According to r2SCAN+SOC, the (11-20) face of AlRu4Ta2Ti in R-3m (4.3 Å film) (remark: doubtful: it includes the strain energy of another functional's geometry) has a γ_surf of 2.6 J/m². According to HSE12+SOC, the (010) surface of CsPdBr3 in C2/m (10.7 Å film) has an ionization energy of 7.4 eV. At the PBEsol+DMFT level, Pt replacing Ni in Ni2As in Fm-3m (1 in 16) shows a largest local d moment surviving at long times in the paramagnet of 0.123 Bohr magnetons and a maximum equal-time d-shell moment of 1.004 Bohr magnetons. At the HSE level, Sc10As3Se3 in P-62m shows an electronic density of states near the Fermi level (within about 0.4 eV) of 0.521 states/eV per atom.